First-principles data

Calculations on the reaction Ru(tmm)(CO)3 → Ru(tmm)(CO)2* + CO* (Ru(tmm)(CO)3 = tricarbonyl(trimethylenemethane)ruthenium) at a full inhibitor layer of bis(dimethylamino)dimethylsilane (bound by SiMe2(NMe2)2 → SiC6H17N2* + ½ H2; 1.9 per nm²), less one molecule per cell, on Ru (0001), bare (1.57 nm² cell) with optB88-vdW//r2SCAN+rVV10 (remark: not checked against measurements) yield a ΔE$_{r}$ for forming the adsorbed products from the non-interacting reactants of -2.75 eV.